Calculated properties

transition-state theory on r2SCAN+rVV10 (no better than guessing on published processes) gives the initial uptake of trichloro(cyclopentadienyl)hafnium after the inhibitor acetylacetone (enol) (100 Pa; a layer with a one-molecule gap in each cell wherever it stays) on clean W(110) vs. amorphous SiO₂ with 4.1 OH/nm² (p_precursor = 10 Pa) (remark: this method missed its lab check on sticking probabilities; first steps on ideal surfaces, not a film's selectivity; one patch of a glass that a learned potential made; the slab has a lower form; this approach missed its lab check on selectivity; uptake on SiO2 may be too low; uptake on W(110) may be too high) a log10(R_W(110)/R_SiO₂) for uptake at 150 °C of 1.2, a log10(R_W(110)/R_SiO₂) for uptake at 250 °C of 2.2 and a log10(R_W(110)/R_SiO₂) for uptake at 350 °C of 2.8.